Calculations on trigonal ZrTaNb (P3m1) (ε_biax = -1.2% in the (0001) plane) with SevenNet-0 (machine-learned potential) yield an energy relative to the unstrained cell of 2.175 meV/atom and a mean in-plane stress, positive in tension of -1.662 GPa. With HSE12s, we obtain for MnBPb (P21/m) (spins up-up-down-down) (remark: doubtful: the result may owe much to the strain of another method's geometry) an energy relative to the parallel start of 76.08 meV per Mn atom. Calculations on MnNi3Al2 (P-3m1) with GGA-PBEsol yield a volume of 11.7 Å³ per atom. Calculations on AuIn3P2Te2 (P-4m2) with HSE yield a calculated smallest direct gap of 0.169 eV. With EAM (force field), we obtain for orthorhombic MoW₂Al₆ (C222) (remark: without LO-TO splitting) a top optical phonon of 306 cm⁻¹. Calculations on monoclinic W₃Hf₂Ta₃C₈ (P2/m) with HSE (remark: doubtful: it includes the strain energy of another functional's geometry) yield an energy of formation of -0.49 eV per atom. With GW (G0W0@r2SCAN), we obtain for monoclinic Mg₈TiSi₃O₁₆ (Pm) a calculated smallest direct gap of 7.955 eV. Calculations on monoclinic Cu₃RuF₇ (Cm) with TASK yield a net moment of 0.18 μB per atom. Calculations on orthorhombic Rb₃AgH₄ (Imm2) with GGA-PBEsol yield a lowest optical phonon at the zone centre (negative if imaginary) of 46.29 cm⁻¹. Calculations on PtCoNi4 (Pmmm) with GGA-PBEsol yield a density of states within about 0.2 eV of the Fermi level of 1.256 states/eV per atom, a spin polarisation near the Fermi level of -69.38 % and a largest spin moment on one atom of 1.799 μB. With HSE, we obtain for monoclinic RbKOsO₂F₄ (Cm) (under 16 GPa) a lattice constant a of 9.210 Å, a lattice constant b of 5.678 Å, a lattice constant c of 4.290 Å, a density of 6.259 g/cm³, a mean distance to the nearest neighbour of 2.019 Å and a shortest distance from K to its first shell of neighbours of 2.579 Å. With TASK, we obtain for cubic LiTiPtGa (F4̄3m) (cell parameters taken from LiZrPtGa) an onset of strong absorption (10 per μm) of 1.699 eV, a reflectance at 589 nm of 60.14 %, a refractive index at 589 nm of 5.372, an extinction coefficient at 589 nm of 3.648, a refractive index at 193 nm of 1.066 and an extinction coefficient at 193 nm of 2.454.